Calculated properties

r2SCAN ΔSCF on r2SCAN+rVV10 geometries gives a surface Ta atom (bonded to 5 N, and to O of the adsorbate; 0.6 Å below the adsorbate-free surface's top heavy atom; one of 3 alike) beside intact adsorbed Si(OEt)4 on distorted form of the adsorbate-free c-TaN(100) surface (0.65 nm⁻² coverage) (remark: its lab check passed, but had no case like this; the thin slab distorts; the surface is metastable, as it has a lower form; the slab is probably too thin, so it may be 0.4 eV off) an EB(Ta 4f7/2) − EB(substrate Ta 4f7/2) of -0.05 eV, an initial-state contribution to the Ta 4f7/2 core-level shift relative to the substrate peak of -0.18 eV and a Ta 4f7/2 final-state shift vs. the substrate line of 0.13 eV.